When CsGaCr2O8 [P-3m1] is calculated with HSE06 hybrid DFT, the calculated smallest valence-to-conduction band separation at the same k-point is 3.93 eV.
We ran r2SCAN meta-GGA on YTiSi3 (yttrium titanium silicide) [P63/mmc] and found that its line resistivity at 8 nm linewidth and 300 K (square cross-section, r2SCAN) is 61.8 micro-ohm cm.
We ran r2SCAN meta-GGA on SrPdH2 [P4/mbm] and found that its net spin moment is 0.00 μB/atom.
We ran r²SCAN, averaged at 300 K on Al2Te5 (aluminum telluride) [C2/m] and found that its direction-averaged hole mass is 0.46 m_e.
We ran DFT (PBEsol) on SrPd3Zn2 [P6/mmm] and found that its electron-phonon resistivity at 300 K along the direction of highest conductivity is 3.43 micro-ohm cm, its electrical resistivity anisotropy ratio (max/min) is 4.91, its phonon contribution to the electrical resistivity at 77 K (Ziman formula) is 1.35 micro-ohm cm, its phonon-limited TCR at 300 K is 0.352 % per K, its Drude relaxation time at 300 K is 25.6 fs and its ħω_p (PBEsol) is 5.11 eV.
When Pt2Al3 [P-3m1] is calculated with r²SCAN, harmonic, the minimum optical phonon frequency at q = 0 (r2SCAN, imaginary given as negative) is 113 cm-1, the highest q = 0 phonon frequency from the analytic part of the r2SCAN dynamical matrix is 358 cm-1, the softest cell-doubling zone-boundary phonon in r2SCAN (imaginary frequencies given as negative) is 67 cm-1, the r2SCAN imaginary soft-mode frequency (most negative value, 0 if none) is 0 cm-1, the maximum phonon energy ħω_max (r²SCAN) is 402 cm-1 and the ⟨ωph⟩ (r2SCAN) is 212 cm-1.
When BaN3Br [P21/m] is calculated with HSE06 hybrid DFT, the calculated bandgap is 5.20 eV.
We ran phonons alone in PBEsol, at 300 K on LiLaSnSi (lithium lanthanum tin silicide) [Cmcm] and found that its electron λ_mfp(300 K) is 13.4 nm.
We ran r2SCAN meta-GGA on SnNaAsTe [Pca21] and found that its formation energy per atom is -0.48 eV per atom.
We ran full matrix elements in PBEsol, on HSE06's bands on sodium hydride [P63/mmc] (carriers: holes) and found that its hole mobility calculated with full matrix elements is 11 cm²/(V s).
When LiPdH (lithium palladium hydride) [P213] is calculated with r2SCAN meta-GGA, the formation energy per atom is -0.40 eV per atom.
We ran r²SCAN+rVV10 on ScCrC2 [P63/mmc] and found that its net spin moment is 0.00 μB/atom.
We ran r2SCAN meta-GGA on PdSeS [P212121] and found that its cell volume per atom is 21.6 Å3/atom.
When intermetallic Hf2Al3 [Fdd2] is calculated with r2SCAN meta-GGA, the cell volume per atom is 17.9 Å3/atom.
We ran GW (G₀W₀@r²SCAN) on NaZnInTe3 (sodium zinc indium telluride) [Cc] (start: r²SCAN) and found that its calculated bandgap is 2.38 eV.
We ran r²SCAN+rVV10 on water [Cmc21] and found that its formation energy per atom is -1.06 eV per atom. As measured, H2O (ice I (hexagonal), P63/mmc) has a formation enthalpy of -292.72 kJ/mol (273 K).
When Mg2PbP2 (magnesium lead phosphide) [P63/mmc] is calculated with HSE06 hybrid DFT, the calculated smallest valence-to-conduction band separation at the same k-point is 1.88 eV.
We ran r²SCAN+rVV10 on ScTiP2 [R-3m] and found that its cell volume per atom is 16.8 Å3/atom.
We ran r2SCAN meta-GGA on CsLiWO4 [P63] (no spin) and found that its formation energy per atom is -2.42 eV per atom.
We ran r2SCAN meta-GGA on Lu3GaZr2F20 [P1] and found that its net spin moment is 0.00 μB/atom.
When YAl2AsSe6 [Pc] is calculated with r²SCAN+rVV10, the cell volume per atom is 26.6 Å3/atom.
When PdAl2 [Fm-3m] is calculated with r2SCAN meta-GGA, the formation energy per atom is -0.63 eV per atom.
When Ba7HfSn6O21 (barium hafnium tin oxide) [P4/mmm] is calculated with r2SCAN meta-GGA, the CBM effective mass is 0.29 m_e.
We ran HSE06 hybrid DFT on Tl3NbO4 (thallium niobium oxide) [Imm2] and found that its calculated bandgap is 3.57 eV.